Calculations on Ca₄Sr₂Ba₂Si₃Ge in I4mm with PET-OMAD-S (machine-learned potential) yield a G_Hill of 17.25 GPa, a Young's modulus E in the Hill approximation of 43.58 GPa, an elastic stiffness coefficient c11 of 53.56 GPa, an elastic stiffness coefficient c12 of 10.28 GPa, an elastic stiffness coefficient c13 of 23.46 GPa and an elastic stiffness coefficient c33 of 58.14 GPa. With RPA@r2SCAN, we obtain for TaVCSe2 in P3m1 a ΔHf of -0.79 eV atom⁻¹. With PBEsol, we obtain for NbPdSi in P-62m an elastic stiffness coefficient c33 of 293.9 GPa, an elastic stiffness coefficient c44 of 130.1 GPa, a Poisson's ratio from the Hill-averaged bulk and shear moduli of 0.289, a vL (polycrystal) of 6.438 km/s, a shear sound speed (polycrystalline) of 3.509 km/s and an elastic Debye temperature θD of 473.9 K. Calculations on BiZnCa in I4/mmm with HSE06 yield an elastic stiffness coefficient c33 of 80.47 GPa, an elastic stiffness coefficient c44 of 3.78 GPa and a Poisson's ratio from the Hill-averaged bulk and shear moduli of 0.350.